Computed values

Task: estimate the HSE06 ΔSCF on r²SCAN geometries result for an O atom (neighbours Ga at 1.82 Å (which has 4 O), Ga at 1.87 Å (4 O), In at 2.15 Å (5 O); 2.58 Å from the defect) at an O vacancy holding one H (charge +1; as H on metal; the missing O was bonded to 2 In and 2 Ga; nearest metals Ga at 1.9 Å, In at 2.1 Å, In at 2.3 Å, Ga at 2.5 Å and Ga at 3.7 Å) in amorphous InGaO_x (In/Ga = 1/2) (remark: not checked against measurements; a learned potential made the glass; the structure isn't a minimum in HSE06; without the cell's charged background, about 0.2 eV higher per unit of positive charge).
Answer: ΔBE(O 1s) relative to the O mean in the defect-free film 0.99 eV